Simulation summary

Crystal & Symmetry & Functional & Lowest optical phonon at the zone centre (negative if imaginary) [cm⁻¹] & Mean electronic relative permittivity & Long-wavelength refractive index (mean over directions) & Birefringence (extraordinary less ordinary index) \\
\hline
CsRbNaAlH6 & F-43m, No. 216 & DFT (r2SCAN) & 86.06 & 3.283 & 1.812 & 0.000 \\